First-principles data

Q: What does HSE06 on r²SCAN geometries give for a Ga atom (bonded to 5 O at 1.88 to 2.15 Å) in In-Ga-O in the amorphous phase (In:Ga at. ratio 2:1) (melt-quench model no. 7, without defects) (remark: such values missed their lab check; a learned potential made the glass)?
A: The nuclear quadrupole coupling constant C_Q of ⁷¹Ga is 23.2 MHz.

Q: What does r2SCAN give for a Ga atom (with a share of the trapped electrons; neighbours O at 1.91, 1.92 and 1.95 Å; nearest metal In at 2.66 Å; 1.57 Å from the defect) at an O vacancy holding one H (charge -1; as H on metal; the missing O was bonded to 1 In and 2 Ga; nearest metals Ga at 1.6 Å, In at 1.7 Å, Ga at 2.2 Å, Ga at 3.3 Å and In at 3.4 Å) in In-Ga-O in the amorphous phase (In:Ga at. ratio 1:5) (remark: such values missed their lab check; a learned potential made the glass; metals trap two of the electrons, and in HSE06 such forms are almost never as stable as charge +1; includes a lasting rearrangement of the glass; the sign means little, as η is near 1)?
A: The nuclear quadrupole coupling constant C_Q of ⁷¹Ga is 22.6 MHz and the η (EFG) is 0.99.

Task: estimate the HSE06 on r²SCAN geometries result for a Ga atom (bonded to 4 O; 3.40 Å from the defect) at an O vacancy with one H 2.9 Å away (charge -1; as H on metal; the missing O was bonded to 3 Ga; the metals nearest to the vacant site are Ga at 1.6 Å, Ga at 1.6 Å, Ga at 2.1 Å, Ga at 3.4 Å and Ga at 3.4 Å) in amorphous Ga-Zn oxide (Ga:Zn = 5:1) (remark: such values missed their lab check; a learned potential made the glass; metals trap two of the electrons).
Answer: nuclear quadrupole coupling constant C_Q of ⁷¹Ga 16.3 MHz

Task: estimate the LAK on r²SCAN geometries result for a Ga atom (bonded to 4 O; 3.57 Å from the defect) at an O vacancy (charge 0; the missing O was bonded to 1 Ga and 3 Zn; nearest metals Zn at 1.2 Å, Ga at 1.4 Å, Zn at 3.0 Å, Zn at 3.2 Å and Ga at 3.2 Å) in amorphous 1:3:2 indium-gallium-zinc oxide (remark: such values missed their lab check; a learned potential made the glass; includes a lasting rearrangement of the glass).
Answer: nuclear quadrupole coupling constant C_Q of ⁷¹Ga 23.2 MHz

Q: What does HSE06 on r²SCAN geometries give for a Ga atom (bonded to 5 O at 1.85 to 2.09 Å) in In-Ga-O in the amorphous phase (In:Ga at. ratio 1:1) (melt-quench model no. 6, without defects) (remark: such values missed their lab check; a learned potential made the glass)?
A: The nuclear quadrupole coupling constant C_Q of ⁷¹Ga is -17.2 MHz.

Q: What does HSE06 on r²SCAN geometries give for a Ga atom (bonded to 4 O; 3.31 Å from the defect) at an O vacancy (charge 0; the missing O was bonded to 3 Ga; nearest metals Ga at 1.4 Å, Ga at 2.2 Å, Ga at 2.8 Å, Zn at 3.3 Å and Ga at 3.3 Å) in Ga-Zn-O in the amorphous phase (Ga:Zn at. ratio 2:1) (remark: such values missed their lab check; a learned potential made the glass)?
A: The nuclear quadrupole coupling constant C_Q of ⁷¹Ga is -14.3 MHz.

Task: estimate the r2SCAN result for a Ga atom (bonded to 5 O; 2.40 Å from the defect) at an O vacancy holding two H (charge +2; as one H on metal and a hydroxyl; the missing O was bonded to 3 In and 1 Ga; nearest metals Ga at 2.0 Å, In at 2.1 Å, In at 2.2 Å, In at 2.4 Å and In at 3.6 Å) in amorphous In-Ga oxide (In:Ga = 3:1) (remark: such values missed their lab check; a learned potential made the glass).
Answer: nuclear quadrupole coupling constant C_Q of ⁷¹Ga 11.3 MHz and η (EFG) 0.69

Task: estimate the r2SCAN result for a Ga atom (bonded to 4 O; 2.63 Å from the defect) at interstitial H (charge +1; as a hydroxyl; nearest metals Ga at 2.3 Å, Ga at 2.6 Å, In at 2.7 Å, Zn at 3.0 Å and Ga at 3.2 Å) in amorphous 1:4:1 indium-gallium-zinc oxide (remark: such values missed their lab check; a learned potential made the glass).
Answer: nuclear quadrupole coupling constant C_Q of ⁷¹Ga -25.5 MHz and η (EFG) 0.79

Task: estimate the r2SCAN result for a Ga atom (neighbours O at 1.90, 1.94, 1.96, 1.96 and 1.98 Å; nearest metal Ga at 2.88 Å; 2.7 Å from the defect) at an O vacancy (charge +2; the missing O was bonded to 4 Ga; nearest metals Ga at 2.0 Å, Ga at 2.1 Å, Ga at 2.5 Å, Ga at 2.7 Å and Ga at 3.1 Å) in Ga2O3 with an amorphous structure (remark: such values missed their lab check; a learned potential made the glass).
Answer: nuclear quadrupole coupling constant C_Q of ⁷¹Ga 18.1 MHz and η (EFG) 0.03

Task: estimate the r2SCAN result for a Ga atom (bonded to 4 O; 3.38 Å from the defect) at an O vacancy (charge 0; the missing O was bonded to 3 Ga; nearest metals Ga at 1.5 Å, Ga at 1.5 Å, Ga at 2.4 Å, Ga at 3.0 Å and Ga at 3.0 Å) in amorphous In-Ga oxide (In:Ga = 1:2) (remark: such values missed their lab check; a learned potential made the glass).
Answer: nuclear quadrupole coupling constant C_Q of ⁷¹Ga -24.6 MHz and η (EFG) 0.26

Task: estimate the r2SCAN result for a Ga atom (bonded to 5 O at 1.85 to 2.22 Å) in amorphous 1:2:1 indium-gallium-zinc oxide (melt-quench model no. 5, without defects) (remark: such values missed their lab check; a learned potential made the glass).
Answer: nuclear quadrupole coupling constant C_Q of ⁷¹Ga 16.3 MHz and η (EFG) 0.41

Q: What does r2SCAN give for a Ga atom (bonded to 5 O; to 4 O without the defect; 3.43 Å from the defect) at interstitial H (charge -1; as H on metal; nearest metals Ga at 1.6 Å, Ga at 2.5 Å, Zn at 2.7 Å, Ga at 2.8 Å and Zn at 3.0 Å) in amorphous Ga-Zn oxide (Ga:Zn = 1:1) (remark: such values missed their lab check; a learned potential made the glass; usually not the lowest form at this charge; includes a lasting rearrangement of the glass)?
A: The nuclear quadrupole coupling constant C_Q of ⁷¹Ga is -21.3 MHz and the η (EFG) is 0.88.